Q: What does r2SCAN ΔSCF on r2SCAN+rVV10 geometries give for a C atom (bonded to H and 2 C; one of 2 alike) of intact adsorbed pyrrole on hydroxylated monoclinic ZrO2(-111), with 4.5 bridging OH per nm² (coverage 0.75 per nm²) (remark: its lab check passed, but had no case like this)?
A: The C 1s BE (vs. E_vac of the adsorbate-free surface, one-point calibration to experiment) is 289.12 eV.

Q: What does r2SCAN+rVV10 give for the reaction Zn(C2H5)2(g) + NH2* → NH(ZnC2H5)* + C2H6(g) (exchange with a surface group; the two bonds swap partners) at a surface Al atom on otherwise clean AlN(10-10) (a neighbouring N bears H, 1.23 nm² cell)?
A: The zero-point energy correction to the reaction energy (separated reactants to separated products) is 0.01 eV.

Q: What does r2SCAN on r2SCAN+rVV10 geometries give for an N atom (bonded to 2 C and Si, and to La of the surface) of intact adsorbed SiMe3(NMe2) on bare (0001)-oriented slab of hexagonal La2O3 (coverage 0.83 per nm²) (remark: a little less sure, as it converged slowly)?
A: The Bader charge on N in the core-hole state, including the charge of the hole is -1.30 e and the screening electrons gained by the adsorbate with the core hole (Bader count, which overstates charge transfer) is 0.11.

Q: What does DFT-PBEsol give for the band of the Mo-Cl stretch of Cl bonded to Mo (mixed with the skeletal bend at Mo bonded to Cl, two O and Si; one mode per cell) at the reacting site after the step Si-H* + MoO2Cl2 → Si-MoO2Cl* + HCl on dimerized Si(100) slab (2×1 reconstruction, one terminal H per dimer atom) (1.2 nm² cell) (remark: another conformer than in r2SCAN+rVV10; the product may have lower forms)?
A: The wave number (harmonic) is 435 cm-1.

Q: What does optB88-vdW//rev-vdW-DF2 give for the CH3CH(CH2)CH3 dissociation step Al(CH3CH(CH2)CH3)3* → Al(CH3CH(CH2)CH3)2* + CH3CH(CH2)CH3* on Al/Sc-terminated Al3Sc(111), I precoverage 5.4 nm⁻² (2.03 nm² cell) (remark: the same calculation in rev-vdW-DF2 missed its lab check on clean surfaces' barriers; the saddle has no imaginary mode on a rigid slab)?
A: The Ea from the adsorbed reactant is 0.97 eV.

Q: What does PBEsol on rescaled r2SCAN geometries give for a freestanding 1.76-nm-thick (0001)-oriented thin film of NbSi2 in P6222 (8 atomic layers, 300 K, current along [10-10]) (remark: not checked against measurements)?
A: The Sharvin conductance per unit width with EF shifted by -0.2 eV is 8.87 G₀/nm, the Sharvin conductance per unit width with EF shifted by -0.1 eV is 8.80 G₀/nm, the Sharvin conductance per unit width with EF shifted by +0.1 eV is 9.31 G₀/nm and the Sharvin conductance per unit width with EF shifted by +0.2 eV is 9.20 G₀/nm.

Q: What does r2SCAN+rVV10 give for the band of the O-H stretch of weakly hydrogen-bonded OH bonded to Si (the higher in wavenumber of 2 such; 2 modes per cell) at the reacting site before the step O-SiMe3* + HfCl4 → O-HfCl3* + SiMe3Cl (earlier: SiMe3(NMe2) binds at O-H and loses NMe2 as HNMe2) on α-cristobalite SiO2(101) with 4.9 single silanols per nm² (1.6 nm² cell) (remark: not checked against measurements)?
A: The infrared intensity I⊥ (per cell, field perpendicular to the surface plane) is 2.1 km/mol.

Q: What does DFT-r2SCAN give for SiGe (space group F-43m) doped with 3.7×10²⁰ cm⁻³ Zn occupying 1.56% of the Si sublattice (ordered alloy, periodic array of neutral dopants, at the undoped r2SCAN lattice) (remark: the same calculation in HSE06 missed its lab check)?
A: The change in m_opt with SOC relative to without SOC (undoped host, RBA, matched hole density) is 8 %.

Q: What does HISS give for Cl interstitial in amorphous Ga-Zn-O (Ga:Zn = 1:1) (mean over sites, Fermi level at the conduction band minimum, against ½Cl2) (remark: a learned potential made the glass; not checked against measurements)?
A: The E_f (q = -1) is -1.89 eV.

Q: What does harmonic transition-state theory on r2SCAN+rVV10//rev-vdW-DF2 give for CH2NCH2(a) → CH2NCH(a) + H(a) on the Pt(111) facet (remark: the same calculation in rev-vdW-DF2 missed its lab check on barriers)?
A: The log10 k_fwd (s⁻¹) at 200 °C is 6.4, the log10 k_fwd (s⁻¹) at 300 °C is 7.7, the log10 k_fwd (s⁻¹) at 400 °C is 8.6 and the log10(k_rev/s⁻¹) at 300 °C, per site at unit coverages is 4.8.

Q: What does r2SCAN+rVV10 give for Pca2_1 HfO2:Ca with 3.12% Ca on the cation sublattice and 1.56% compensating plus 1.56% uncompensated V_O on the O sublattice (stress-free, one quasi-random Hf31CaO62 cell) (remark: not checked against measurements)?
A: The mean static relative permittivity at constant strain is 21.0, the ε∞ (mean) is 4.83, the static dielectric constant for E ∥ a (long axis), clamped cell is 18.7, the ε22^S (static) is 22.3 and the κ along the polar axis c (static, fixed strain) is 22.0.

Task: estimate the r2SCAN+rVV10//rev-vdW-DF2 result for the reaction Si2Cl6* → SiCl2SiCl3* + Cl* on Si-terminated TaSi2(10-12) precovered with 5.2 I per nm² (1.53 nm² cell) (remark: the same calculation in rev-vdW-DF2 missed its lab check on clean surfaces' barriers; the saddle has no imaginary mode on a rigid slab; it binds differently on the clean surface).
Answer: transition-state destabilisation relative to the clean surface, both energies referenced to the gas (positive = less stable) 1.21 eV

Q: What does DFT-HSE06 give for the (Na_Mg + B_Mg) complex in rock-salt MgO (in its lowest form at each charge) (remark: not checked against measurements)?
A: The formation energy change ΔE_form of the defect in charge state 0 for a -1.5% hydrostatic change in cell volume is 99 meV, the formation energy change ΔE_form of the defect in charge state 0 for a +1.5% hydrostatic change in cell volume is -106 meV, the ΔEf at -2% biaxial strain in the (001) plane, lowest-energy defect orientation, q = 0 is 125 meV, the ΔEf at +2% biaxial strain in the (001) plane, lowest-energy defect orientation, q = 0 is -230 meV, the formation enthalpy change of the defect in charge state 0 with uniaxial loading along [110] to -1% strain, preferred orientation is -4 meV and the formation enthalpy change of the defect in charge state 0 with uniaxial loading along [110] to +1% strain, preferred orientation is -79 meV.

Task: estimate the r2SCAN molecular dynamics result for a primary knock-on tellurium atom in Sb2Te3 (tetradymite structure, bonded to 3 Sb, 140-atom cell at 0 K, at r2SCAN+rVV10's lattice, kicked along [0.93 -1 0.07 0.06], 19° from pointing at a bonded neighbour, on a line that passes 1.0 Å from the Sb atom 2.8 Å ahead) (remark: not checked against measurements).
Answer: stored energy of the relaxed damage for a recoil energy of 18.8 eV 3.43 eV and stored energy of the relaxed damage for a recoil energy of 20.6 eV 4.48 eV

Q: What does RPBE on rev-vdW-DF2 geometries give for single Ca atom on freestanding monolayer 1H-TaS2 with an O_S substitutional defect in the upper face (remark: not checked against measurements)?
A: The penetration barrier from above, relative to the landing site is 5.18 eV and the out-of-plane diffusion barrier across the sheet from the bottom side, from the landing site is 4.77 eV.

Task: estimate the r2SCAN with a full core hole result for an O atom (neighbours Ga at 1.96 Å (which has 5 O), Zn at 2.04 Å (5 O), In at 2.11 Å (6 O), Ga at 2.16 Å (5 O)) in amorphous InGaZnO_x (In/Ga/Zn molar ratio 1/3/2) (defect-free, quenched sample 8, 1 eV broadening, energy scale calibrated to ZnO's measured peak) (remark: such values missed their lab check; a learned potential made the glass).
Answer: O K-edge absorption threshold (taken at a cross-section of 0.25 Mb) 531.78 eV, O K-edge absorption centroid position in the 528–548 eV window 539.00 eV, energy of the 1st of 4 peaks in the oxygen K-edge X-ray absorption spectrum 534.1 eV, energy of the 2nd of 4 peaks in the O K-edge XANES 539.8 eV, energy of the 3rd of 4 peaks in the O K-edge XAS spectrum 543.1 eV and O K-edge NEXAFS peak position (4th of 4) 546.5 eV

Q: What does DFT-HSE06 give for the (Mg_Al + Hf_Al) complex in theta-Al2O3 in C2/m (charge -1, spin 1/2, on the Al site with 6 O at a mean 1.93 Å and the Al site with 6 O at a mean 1.93 Å, about C1 symmetry, nucleus: Al with 6 O at 1.82 to 1.94 Å, 3.04 Å from the atom with the most spin) (remark: the sign means little, as η is near 1)?
A: The quadrupole coupling constant CQ(²⁷Al) is -3.09 MHz and the electric field gradient asymmetry parameter is 0.94.

Task: estimate the RPBE//rev-vdW-DF2 result for SiI* on Si-terminated HfSi(210) (cell axes b < c < a) (remark: the same calculation in rev-vdW-DF2 missed its lab check; some starts fell apart, so it may be short-lived).
Answer: E_form (ref. SiH4(g), HI(g), H2(g)) -0.86 eV

Q: What does r2SCAN+rVV10 give for N/1T-ZrS2 monolayer (single adatom) (remark: not checked against measurements; one such structure, met by chance)?
A: The adsorption energy of the atom from vacuum, after it has incorporated into or reconstructed the surface is -3.221 eV.

Task: estimate the HSE06-D3(BJ)//r2SCAN+rVV10 result for the etch step *ZnF + *O + HF(g) + H2O(g) → *ZnF-F + *O-H + H2O(g), where F is shared with Zn and Zn (HF splitting its H-F bond over ZnF and O, with H2O as the proton's relay) on fluorinated wurtzite ZnO(10-10), with 11.9 F per nm² (at a site with one Zn that starts bonded to O at 1.88, O at 1.93, O at 1.99 and F at 2.05 Å, 1.34 nm² cell) (remark: the surface is metastable, as it has a lower form).
Answer: theoretical pre-reaction bandgap of the thin slab with surface states 3.03 eV, vacuum-aligned HOMO level of the starting slab -8.91 eV, lowest unoccupied level of the slab relative to the vacuum level before reaction -5.89 eV, theoretical E_LUMO − E_HOMO of the reacted thin slab (surface states counted, any gas product removed) 2.99 eV, highest occupied eigenvalue of the reacted slab, referenced to the vacuum level, with no gas-phase products present -8.66 eV and position of the slab's lowest empty electronic level after the step and loss of any gaseous product (vacuum level set to zero) -5.67 eV

Task: estimate the LAK on r2SCAN geometries result for an In atom (bonded to 6 O; 3.04 Å from the defect) at interstitial H (charge +1; as a hydroxyl; nearest metals Ga at 2.3 Å, Ga at 2.6 Å, In at 2.7 Å, Ga at 2.8 Å and In at 3.0 Å) in amorphous In-Ga-Zn oxide (In:Ga:Zn = 1:2:1) (remark: such values missed their lab check, which had only other elements; a learned potential made the glass).
Answer: indium-115 quadrupolar coupling C_Q -177 MHz

Q: What does RPBE give for an ordered alloy with Mg on 1 of 16 Ru sites in Ru in P63/mmc (neutral Ru15Mg cell of symmetry P-6m2)?
A: The mean lattice parameter ⟨a⟩ (host-cell basis) is 2.743 angstrom and the average lattice parameter c referred to the host unit cell is 4.340 angstrom.

Q: What does DFT-r2SCAN give for an isolated [0001] nanowire with a diameter of 1.34 nm, made of NTa in P-6m2 (38 atoms per repeat, as Ta19N19) (remark: not checked against measurements; magnetic here, unlike the bulk, perhaps spuriously)?
A: The energy per atom relative to the bulk crystal at 0 K is 0.644 eV per atom and the (E − E_bulk)/A at 0 K (A the nominal surface area) is 3.22 J m-2.

Task: estimate the DD-r2SCAN result for the (H_i + Ti_Si) complex in 4H-CSi (on the quasi-cubic site of Si, net spin 1 μB at charge 0 and 0 μB at charge -1, in a metastable form at charge 0) (remark: one charge is never the lowest (negative U); such barriers missed their lab check, and real ones can be far lower).
Answer: classical electron-capture energy barrier from the crossing of the configuration-coordinate curves, initial charge 0 2.06 eV, classical activation energy for hole capture at charge -1, from the CC diagram 0.30 eV and hole capture barrier from Marcus theory (initial charge state -1) 0.09 eV

Q: What does DFT-r2SCAN give for undissociated screw dislocation with interstitial Ti at its core, in Ge in Fd-3m (Burgers vector 1/2⟨110⟩, line along ⟨110⟩, core structure: glide set, reconstructed with a double period, one defect per 16.1 Å of line)?
A: The shortest interatomic distance from Ti in the bulk crystal (charge state +1) is 2.57 angstrom, the Löwdin charge of Ti in the bulk, charge state +1 is 0.62 e and the Hirshfeld moment on the Ti atom in the bulk crystal (q = +1) is 1.62 μ_B.

Task: estimate the PBEsol ΔSCF on r2SCAN geometries result for the Ag_Ga defect in zinc-blende AsGa (charge -2, atom: Ga with 4 As at 2.40 to 2.47 Å, 4.0 Å from the defect) (remark: such values missed their lab check, which had only other elements; one k-point can split like atoms by about 0.3 eV).
Answer: ΔBE(Ga 2p) vs. defect-free bulk -0.53 eV

Task: estimate the CCSD(T)//ωB97X-D3(BJ) result for the gas-phase reaction BF(CH3)2 + HF → BF2CH3 + CH4 (remark: the same calculation in ωB97M-V missed its lab check on activation energies).
Answer: H(TS) − H(separated reactants) at 298 K on the singlet (S = 0) surface 97.6 kJ/mol

Q: What does DFT-r2SCAN give for an O atom (bonded to 1 In and 2 Ga; 2.91 Å from the defect) at an O vacancy (charge +2; the missing O was bonded to 3 Ga; nearest metals Ga at 2.2 Å, Ga at 2.3 Å, Ga at 2.3 Å, Ga at 3.4 Å and In at 3.4 Å) in amorphous ternary oxide containing indium and gallium in a mole ratio of 1 to 5 (remark: not checked against measurements; a learned potential made the glass; without the cell's charged background, about 0.2 eV higher per unit of positive charge; with the core hole its sign may differ)?
A: The O 1s XPS binding energy shift (initial-state approximation) referenced to the mean of all O sites in the defect-free film is 0.38 eV and the ΔEB(O 1s, initial state) with respect to the same site in the defect-free cell is 0.63 eV.

Task: estimate the DFT-HSE06 result for CO on Se's site in free-standing monolayer 1T-PtSe2 (remark: depends on the cell's size; a hybrid suits the metal reservoir poorly; not checked against measurements).
Answer: formation energy when neutral (from graphite, O2 gas and solid Se) 0.73 eV

Task: estimate the HSE06 on r2SCAN geometries result for an In atom (bonded to 6 O at 2.07 to 2.53 Å) in amorphous In-Ga-Zn oxide (In:Ga:Zn = 3:1:1) (defect-free, quenched sample 6) (remark: such values missed their lab check, which had only other elements; a learned potential made the glass).
Answer: indium-115 quadrupolar coupling C_Q -253 MHz

Task: estimate the DD-PBE0 on HSE06 geometries result for Al on Ga's site next to Li on Ga's site in beta-Ga2O3 in C2/m (charge +1, spin 3/2, on the Ga site with 4 O at a mean 1.84 Å and the Ga site with 6 O at a mean 2.00 Å, about C1 symmetry) (remark: the ground state is unsure).
Answer: N↑ − N↓ summed over all Al atoms -0.01 electrons, N↑ − N↓ summed over all Ga atoms -0.05 electrons, N↑ − N↓ summed over all Li atoms -0.01 electrons and N↑ − N↓ summed over all O atoms 3.06 electrons

Q: What does r2SCAN with HSE06 band edges give for the Au_i defect in rhombohedral AlLaO3 in R-3c (in the growth that favours it most, with chemical potentials relative to the elements of 0 eV for Au) (remark: a lower state may be missing; the guest may have taken a host atom's site; not converged with the cell's size; not checked against measurements)?
A: The charge-state -1 formation energy (EF at the VB maximum) is 14.39 eV.